{"formula": "tetragonal ordered CdSe0.5S0.5", "sg": "P-4m2", "xc": "WC", "largest normal-mode wavenumber at the simulation cell's Brillouin-zone center [1/cm]": 287.0}
{"formula": "MnSn2", "sg": "I4/mcm", "case": "(101) surface, 8.2 Å film", "xc": "DFT-r2SCAN", "remark": "doubtful: it includes the strain energy of another functional's geometry", "surface energy σ [J m⁻²]": 0.63}
{"formula": "monoclinic Cu3AlIn2O6", "sg": "C2/m", "xc": "DFT-PBEsol", "mean atomic volume [Å3/atom]": 12.3}
{"formula": "rhombohedral AuAgAl", "sg": "R3m", "case": "(11-20) face, film 7.4 angstroms in thickness", "xc": "DFT-PBEsol", "surface energy σ [J m⁻²]": 1.11}
{"formula": "2H-SiC", "sg": "P63mc", "xc": "HSE06@PBE", "calculated min. direct gap [eV]": 5.127, "experimental value": "SiC (3C, F-43m): smallest direct gap = 5.8 eV (X5v-X1c critical point transition, assigned with band calculation, reflectivity)"}
{"formula": "YBa2Cu3O7", "sg": "Pmmm", "xc": "DFT-r2SCAN", "remark": "doubtful", "near-Fermi-level density of states (DOS, window half-width ≈ 0.4 eV) [states/eV per atom]": 0.280}
{"formula": "cubic TaRu3", "sg": "Pm-3m", "case": "(111) face, film 8.9 angstroms in thickness", "xc": "PET-OMAD-S (machine-learned potential)", "surface energy σ [J m⁻²]": 2.54}
{"formula": "tetragonal ordered W0.5Mo0.5O3", "sg": "P4mm", "case": "Ta_W, sublattice concentration 1/4", "xc": "DFT-r2SCAN", "remark": "doubtful", "net magnetic moment of the simulation cell (spin only) [μ_B]": 0.190, "maximum site-projected spin moment [μ_B]": 0.016}